Calculated properties

crystal  symmetry  method  result
AlF6K2Tl  R-3  DFT-r2SCAN  mean atomic volume 16.5 Å³ per atom
PdAu6Zn  I4/mmm  DFT-r2SCAN  main component Vzz of the EFG tensor at Pd -5.70 ×10²¹ V/m²; EFG asymmetry (Pd) 0.00; Pd quadrupolar coupling constant CQ (absolute value) 91.0 MHz; maximum palladium nuclear quadrupole resonance (NQR) frequency 27.3 MHz; main component Vzz of the EFG tensor at Zn 0.19 ×10²¹ V/m²; EFG asymmetry (Zn) 0.00